Li2Ga2TiGeO8 (P222_1), H_i
functional: r²SCAN, against HSE06's band edges
donor ionization energy ΔED from the conduction band edge: 1.27 eV
depth of the defect's deepest level from the nearer band edge: 1.27 eV
defect formation energy of the +1 hydrogen interstitial at the valence band edge with respect to gaseous H2: -2.15 eV

intermetallic Fe2Ni3Al (P4/mmm), H_i
functional: r²SCAN
binding energy of a single interstitial H atom: -0.17 eV
relaxation volume of one H interstitial: 2.1 Å^3
total magnetic moment of the cell with one extra H atom relative to the pristine cell: 0.08 μ_B
loss of net moment upon insertion of a single hydrogen atom: -0.08 μ_B

OsC3O3Cl2 (P31), start: r²SCAN
functional: GW (G0W0@r²SCAN)
computed energy band gap: 6.30 eV

NaIr4Si4 (sodium iridium silicide) (P4/mmm)
functional: r²SCAN
volume per atom: 14.8 A^3/atom

CuGeAsTe (P-3m1)
functional: r²SCAN+rVV10
shear modulus G: 14 GPa
Young's modulus: 38 GPa

MgAl3SnN5 (magnesium aluminum tin nitride) (I-4), ion: Cu, by: interstitial, directions: 1
functional: a search for hops corrected in HSE06 (with a learned potential, which alone relaxed some or all structures)
remark: here with no correction for the supercell's size
copper interstitial migration energy along the most favorable pathway (HSE06): 2.32 eV

CsB4O6 (Pbam)
functional: r²SCAN
ρ: 2.68 g cm⁻³
energy relative to competing phases: 110 meV per atom
cohesive energy: 6.27 eV atom⁻¹

LiUO2(AsO4)·4H2O (P4/n), (001) facet
functional: r²SCAN+rVV10
semi-local DFT electron affinity (EA): 4.90 eV
ionisation potential from a semi-local functional: 7.86 eV

PtGaSe (platinum gallium selenide) (P2_13), (100) facet, sites: 1
functional: RPA, on RPBE's structures
RPA adsorption energy of H: -0.08 eV
adsorption energy of OH in the random phase approximation: 0.16 eV
RPA relative adsorption energy Ead(H) − Ead(OH): -0.24 eV

β-Al2TiO5 (Cmcm)
functional: r²SCAN
volume per atom: 10.2 A^3/atom

Ca2CdO3 (calcium cadmium oxide) (Cmcm), (010) facet
functional: r²SCAN
surface energy σ: 0.83 J/m^2

AgNiF3 (silver nickel fluoride) (Pnma)
functional: r²SCAN
site magnetic moment (max.): 1.69 μ_B
μ_0M_s: 0.00 T
min(E_non-FM) − EFM: -80 meV per magnetic atom

SrYO (strontium yttrium oxide) (C2/m)
functional: r²SCAN+rVV10
E_surf for the lowest-energy termination of the most easily formed face: 0.46 J/m^2
Φ (lowest-energy face, lowest-energy termination): 2.86 eV

Al6AsP5 (Cm)
functional: r²SCAN+rVV10
ρ: 2.60 g cm⁻³
energy relative to competing phases: 2 meV per atom
cohesive energy: 4.31 eV atom⁻¹

Sr3SnSeS3 (Pm-3m)
functional: r²SCAN
incompressibility: 52 GPa

Mg14GeTe16 (I-42m), interstitial Ag
functional: r²SCAN+rVV10
remark: in a cell of 31 atoms
binding energy of a single interstitial Ag atom: 0.76 eV
relaxation volume of one Ag interstitial: 23.4 Å^3